DFT results

At the PBE+D3(BJ) level, klockmannite copper(II) selenide in P63/mmc shows a density of states within about 0.4 eV of the Fermi energy of 0.341 states/eV per atom.
According to MACE-MPA-0 (machine-learned potential), SnZrO4 in Cmmm (-3% biaxial strain in the (010) plane) has a strain energy per atom of 38.92 meV atom⁻¹ and an avg. in-plane stress (+ = tension) of -16.85 GPa.